First-principles data

formula	symmetry	case	method	remark	result
gallium arsenide (GaAs)	F-43m	substitutional Al on the Ga site at the As-core 30° Shockley partial, Burgers vector 1/6⟨112⟩, line along ⟨110⟩, glide plane (111), core structure: glide set, with its core atoms paired along the line, one defect per 16.0 Å of line	r²SCAN	-	distance from Al to its nearest atom (in the bulk, charge 0) 2.45 Å; Löwdin charge of Al (in the bulk, charge 0) 0.36 e; relaxation volume (in the bulk, charge 0) 0.3 Å³
silicon carbide (SiC)	F-43m	Al_i at the Si-terminated core of the Lomer dislocation, Burgers vector 1/2⟨110⟩, line along ⟨110⟩, glide plane (001), core structure: 5/7 ring, one defect per 12.3 Å of line	r²SCAN	the crystal between the cell's cores is strongly sheared	distance from Al to its nearest atom (in the bulk, charge +3) 1.89 Å; Löwdin charge of Al (in the bulk, charge +3) 0.89 e
carbon (C)	Fd-3m	Al substituting for C at the 30° Shockley partial, Burgers vector 1/6⟨112⟩, line along ⟨110⟩, glide plane (111), core structure: glide set, with its core atoms paired along the line, one defect per 10.1 Å of line	r²SCAN	-	distance from Al to its nearest atom (in the bulk, charge -1) 1.77 Å; Löwdin charge of Al (in the bulk, charge -1) 1.05 e